Simulation summary

We ran r²SCAN+rVV10 on GaHfLiPt in F-43m, No. 216 and found that its bulk modulus is 153 GPa.